First-principles data

LaY2ScIn4 (R-3m), (10-10) surface, 7.6 Å film / vdW-DF3-opt1 / calculated electronic band gap: 0.00 eV
NiPdCo6(11-20) surface (P3m1), thickness t = 3.8 Å / HSEsol / calculated electronic band gap: 0.00 eV